Computed values

F-terminated Si(110) (one F per surface Si atom), etch step (*Si)(*SiF)2SiF + MeOH(g) → (*Si)(*SiF)2Si(OCH3) + HF(g) (MeOH replacing F), periodic slab with a lateral area of 1.25 nm² by transition-state theory on HSE06-D3(BJ)//r²SCAN+rVV10 with a ωB97M-V cluster correction (remark: r2SCAN+rVV10 missed its lab check on barriers) => log₁₀ of the barrier-crossing rate (s⁻¹ per free site) from the gas phase at 25 °C and 1 Torr -11.7, log₁₀ of the barrier-crossing rate (s⁻¹ per free site) from the gas phase at 250 °C and 1 Torr -6.2, log₁₀ of the barrier-crossing rate (s⁻¹ per free site) from the gas phase at 600 °C and 1 Torr -3.1, log10 of the rate constant in s⁻¹ for reaction from the adsorbed state at 25 °C -7.8, log10 of the rate constant in s⁻¹ for reaction from the adsorbed state at 250 °C 0.8, log10 of the rate constant in s⁻¹ for reaction from the adsorbed state at 600 °C 5.3
α-cristobalite SiO2(101) with 4.9 single silanols per nm², etch step (*O)3GeF + H2O(g) → (*O)2GeF(OH) + *OH (H2O breaking the Ge-O back bond; Ge in place of the reacting Si atom), 1.63 nm² cell by transition-state theory on HSE06-D3(BJ)//r²SCAN+rVV10 with a ωB97M-V cluster correction (remark: r2SCAN+rVV10 missed its lab check on barriers; a higher saddle may lie on the way) => log₁₀ of the barrier-crossing rate (s⁻¹ per free site) from the gas phase at 25 °C and 1 Torr -11.7, log₁₀ of the barrier-crossing rate (s⁻¹ per free site) from the gas phase at 250 °C and 1 Torr -5.9, log₁₀ of the barrier-crossing rate (s⁻¹ per free site) from the gas phase at 600 °C and 1 Torr -2.8, log10 of the rate constant in s⁻¹ for reaction from the adsorbed state at 25 °C -11.4, log10 of the rate constant in s⁻¹ for reaction from the adsorbed state at 250 °C -1.5, log10 of the rate constant in s⁻¹ for reaction from the adsorbed state at 600 °C 3.8
clean Si(001)-2×1, reaction Si3H8(g) → SiH(SiH3)2* + H* (dissociative adsorption) at the two atoms of one dimer (bare Ge and bare Ge), 2.36 nm² cell by transition-state theory on RPBE//r²SCAN+rVV10 (remark: r2SCAN+rVV10 missed its lab check on barriers) => log10 r (r in s⁻¹ per free site), from the gas phase at 1 Torr and 400 °C -5.4, log10 r (r in s⁻¹ per free site), from the gas phase at 1 Torr and 600 °C -4.2, log10 r (r in s⁻¹ per free site), from the gas phase at 1 Torr and 800 °C -3.3, log10 r (r in s⁻¹ per free site), from the gas phase at 1 Torr and 1000 °C -2.7